First-principles data

TaNbBeB [Amm2]; r²SCAN; Drude plasma frequency 4.85 eV; r.m.s. Fermi speed 5.48 ×10⁵ m/s; interconnect figure of merit ρλ 12.1 ×10⁻¹⁶ Ω m²; minimum plasma frequency 3.95 eV; maximum Drude plasma frequency 6.11 eV; ρ_0λ along the best axis 7.73 ×10⁻¹⁶ Ω m²
AgP₁₅ [P1̄]; r2SCAN+rVV10 shifted to the HSE06 gap; refractive index n (λ → ∞) 3.21; clamped-ion dielectric permittivity ε(∞) 10.3; refractive index n (λ = 589 nm) 3.85; Δn(λ → ∞) 0.385; birefringence at a wavelength of 589 nm 0.764; lowest photon energy with direct absorption coefficient α_dir ≥ 1 μm⁻¹ 1.97 eV
Ca₄Mg₄Ru₃H₂₂ [P4̄3m]; r²SCAN; VB1–VB2 splitting 0.00 eV
Zr₂RhZn [P4/mmm]; r²SCAN; Drude plasma frequency 4.41 eV; r.m.s. Fermi speed 4.61 ×10⁵ m/s; interconnect figure of merit ρλ 12.1 ×10⁻¹⁶ Ω m²; minimum plasma frequency 4.15 eV; maximum Drude plasma frequency 4.54 eV; ρ_0λ along the best axis 12.0 ×10⁻¹⁶ Ω m²
Cu₃PuSe₃ [R3̄]; r²SCAN; d_NN(Cu–Se) 2.42 Å; d_NN(Pu–Se) 2.92 Å
V3Mo8 [C2/m]; r²SCAN; reflectivity (450 nm) 58 %; reflectivity (550 nm) 59 %; reflectivity (633 nm) 59 %; reflectivity (650 nm) 60 %
Ba₃(SeO₃)₂I₂ [C2/c]; r²SCAN; energy above the hull (EAH) 0.0 meV per atom; cohesive energy per atom 4.44 eV per atom; volumetric mass density 4.81 g cm⁻³; SOC-corrected formation energy -2.068 eV per atom
ZrCo₂Cu [P4/mmm]; r²SCAN; imaginary part of the interband dielectric function at 3 eV 29; imaginary part of the interband dielectric function at 5 eV 8.9
ThGeSe [I4/mmm]; r²SCAN; mean net atomic charge of Th from Bader analysis 1.96 e; mean net atomic charge of Ge from Bader analysis -0.75 e; mean net atomic charge of Se from Bader analysis -1.21 e
Na₃YBi₂S₆ [C2/m]; HSE; calculated lowest direct bandgap 2.95 eV; bandgap calculated with spin–orbit coupling (SOC) 2.13 eV; calculated lowest direct bandgap including spin-orbit interaction 2.32 eV
Li₃PbF₇ [Cm]; r2SCAN shifted to the HSE06 gap; refractive index for 589 nm light polarised at an angle of 8° to the a-axis 1.52; refractive index n_b at 589 nm 1.54; n (λ = 589 nm, E nearly ⊥ ab) 1.56
TlScS2 [P63/mmc]; r²SCAN; electron effective mass in the ab plane 0.98 m0; m_e*[001] 1.7 m0
D019 Mn3Ga [P63/mmc]; r²SCAN; imaginary part of the interband dielectric function at 3 eV 15; imaginary part of the interband dielectric function at 5 eV 9.0
MgGe₂Br₆ [C2/m]; r2SCAN+rVV10; number of electrons in occupied 4s states per Ge atom 2.0; Ge 4s-band center vs. VBM (occupied states) -6.13 eV; number of electrons in occupied 4p states per Ge atom 1.6; number of electrons in occupied 4p states per Br atom 5.4; Br 4p-band center vs. VBM (occupied states) -2.51 eV
Sc₈Ga₂Sn [C2/m]; r²SCAN; elastic constant C11 103 GPa; elastic constant C12 49.8 GPa; elastic constant C13 41.5 GPa; elastic constant C22 109 GPa; elastic constant C23 46.1 GPa; elastic constant C33 141 GPa
Y₃ScSb₄ [Cmmm]; HSE; calculated E_gap 0.00 eV